crystal & symmetry & case & functional & remark & result & expt. \\
\hline
WCa$_{3}$O$_{6}$ & P2$_{1}$/c & - & HSE06, of the electrons alone, at long wavelengths & - & birefringence 0.033; optical index n 1.948 & - \\
skutterudite Ir$_{2}$Sn$_{3}$S$_{3}$ & - & - & HSE06, with r2SCAN's spin-orbit correction & - & theoretical photodiode band gap 1.34 eV & - \\
Y2In2Se & R-3m & - & DFT-r2SCAN & - & energy width of the hyperbolic regime 0.00 eV; C* value in CIELAB colour space 12; perceptual lightness L* 77; CIE a* -3; color coordinate b* 11; minimum plasma frequency over polarization directions 3.68 eV & - \\
Sc5SbTe4 & I4/m & - & r2SCAN+rVV10, with independent particles & - & extinction coefficient k of the film at 365 nm 1.35; 365 nm refractive index (RI) of the film 2.72 & - \\
IrBiTe & P2$_{1}$3 & - & DFT-r2SCAN & - & K$_{0}$ 120 GPa & - \\
Cu$_{2}$CaS$_{2}$ & P-3m1 & - & DD-r2SCANH with spin-orbit coupling & - & theoretical E$_{g}$ 2.60 eV & - \\
V$_{3}$N$_{2}$ & R-3c & - & DFT-r2SCAN & - & G 137 GPa; Young's modulus 357 GPa & - \\
jacobsite (Fe$_{2}$MnO$_{4}$) & - & start: r²SCAN+U & DFT (r2SCAN+U) & - & r²SCAN+U bandgap before the G₀W₀ correction 0.93 eV & - \\
InSr$_{3}$SbO$_{7}$ & I4mm & - & DFT-HSE06 & - & theoretical smallest direct gap 3.46 eV; crystallographic density D$_{x}$ 5.81 g cm⁻³; decomposition energy ΔE$_{d}$ (compound minus competing phases) 85 meV atom⁻¹ & - \\
SnTi$_{3}$O$_{8}$ & P2 & - & DFT-r2SCAN & - & highest zone-centre vibrational wavenumber excluding the longitudinal-optical (LO) shift 804 cm-1; absolute Raman efficiency of the dominant line in the 120–400 cm⁻¹ window 237.1 10⁻⁹ per cm and steradian; fraction of the full spectrum's integrated Raman intensity due to the strongest line from 120 to 400 cm⁻¹ 9 %; total Raman dS/dΩ (non-LO modes, 120–400 cm⁻¹) 1306.7 10⁻⁹ per cm and steradian & - \\
Sn$_{3}$Rh$_{2}$S$_{3}$ & R-3 & - & r2SCAN+rVV10 & - & K$_{0}$ 108 GPa & - \\
pyrite-type PbO$_{2}$ & - & (3 1 1) surface plane & DFT-r2SCAN & - & ionization potential 6.74 eV & - \\
CsCl-type TlMg & - & - & DFT-r2SCAN & - & G 5 GPa; Young's modulus 14 GPa & - \\
ZrOSe & P2$_{1}$3 & - & DFT-r2SCAN & - & largest eigenvalue of κ$_{lat}$ (r2SCAN, phonon BTE, T = 300 K) 8.09 W m-1 K-1 & - \\
AgPd$_{4}$Pr & P4/mmm & - & DFT-r2SCAN & 4f moments left out & total magnetic moment per atom 0.00 Bohr magnetons per atom & - \\
eta-Ni$_{3}$Ti & P6$_{3}$/mmc & (10-10) surface plane, treated as non-magnetic & DFT-r2SCAN & - & surface energy γ 2.65 J m⁻² & - \\
chalcopyrite ZnSiP2 & I-42d & (110) surface & DFT-r2SCAN & - & ionization potential 5.79 eV & - \\
RhCaBa$_{2}$ & Immm & - & r2SCAN+rVV10 & - & cell volume per atom 41.7 Å³/atom & - \\
BaMg5Sn2 & Immm & - & DFT-r2SCAN & - & crystallographic density D$_{x}$ 3.77 g cm⁻³; decomposition energy ΔE$_{d}$ (compound minus competing phases) 23 meV atom⁻¹; cohesion energy 2.47 eV per atom; D(E$_{F}$) 0.23 per eV per atom & - \\
Sn$_{2}$Rb$_{2}$O$_{3}$ & R-3m & - & AMSET without the carriers' screening of phonons (r2SCAN's bands fitted to HSE06's, with spin-orbit coupling) & - & p-type carrier mobility at 600 K computed with AMSET 26 cm²/Vs; AMSET-calculated p-type power factor maximized over carrier concentration at 600 K 2.0 μW/(cm K²); Seebeck coefficient calculated with AMSET at 600 K and a hole concentration of 10¹⁹ cm⁻³ 219 uV/K; peak p-type ZT at 600 K with an assumed lattice thermal conductivity 0.11; AMSET hole mobility along the second-best axis at 600 K 28 cm²/Vs; 1/τ$_{POP}$ (holes, pure crystal, 600 K) 228.2 per ps & - \\
Al$_{2}$CaO$_{4}$ & P2$_{1}$/m & - & r2SCAN, of the electrons alone, at long wavelengths & - & birefringence 0.020; optical index n 1.756 & Al2CaO4 (P21/c): size of the birefringence = 0.02 (single crystal, at 589 nm), refractive index = 1.643 (at 589 nm) \\
LiNbO3-type TiZnO$_{3}$ & - & - & strained cells' stresses (r2SCAN+U) & - & longitudinal elastic constant c$_{l}$ (input to AMSET) 308 GPa & - \\
MgNd$_{2}$Sb$_{4}$ & P-4m2 & - & r2SCAN+rVV10 & - & crystallographic density D$_{x}$ 6.46 g cm⁻³; decomposition energy ΔE$_{d}$ (compound minus competing phases) 27 meV atom⁻¹; D(E$_{F}$) 0.25 per eV per atom & - \\
Zn$_{3}$Ni$_{4}$Ti & Pmma & - & DFT-r2SCAN & - & K$_{0}$ 173 GPa & - \\
ZrNb2Al4 & I4/mmm & - & DFT-r2SCAN & - & formation enthalpy -0.47 eV per atom & - \\
VDy$_{2}$O$_{5}$ & P2$_{1}$/c & - & r2SCAN+U & without LO-TO splitting & maximum zone-center phonon frequency (no LO-TO splitting) 821 cm-1 & - \\
Au$_{2}$Mg$_{4}$Ca & P4$_{2}$/mnm & - & DFT-r2SCAN & - & crystallographic density D$_{x}$ 5.75 g cm⁻³; decomposition energy ΔE$_{d}$ (compound minus competing phases) 19 meV atom⁻¹; cohesion energy 2.78 eV per atom; D(E$_{F}$) 0.38 per eV per atom & - \\
Al$_{8}$CoSc$_{2}$ & P4/mmm & - & DFT-r2SCAN & - & K$_{0}$ 103 GPa & - \\
anti-Ruddlesden–Popper Bi$_{2}$Ca$_{4}$O & - & temperature: 300, grain: 20 & Boltzmann equation in PBEsol & - & average phonon linewidth-to-frequency ratio at 300 K from the Boltzmann transport equation with PBEsol 53.56 % & - \\
Sm$_2$MgGe$_2$ & No. 127 & - & DFT-r2SCAN & - & formation enthalpy -0.88 eV per atom & - \\
Pd$_{12}$W & Im-3 & - & DFT-r2SCAN & - & cell volume per atom 15.5 Å³/atom & - \\
Pt$_{5}$Ge & C2/m & - & DFT-r2SCAN & - & majority-minus-minority spin polarisation of the current 0.00 %; smallest unscreened plasma frequency for any polarisation direction 2.82 eV; free-carrier plasma frequency along the direction where it is highest 3.42 eV; ρ × λ 17.5 10⁻¹⁶ Ω m²; resistivity times electron mean free path along the axis where the product is smallest 14.6 10⁻¹⁶ Ω m²; product of bulk resistivity and mean free path along the least favourable axis 20.6 10⁻¹⁶ Ω m² & - \\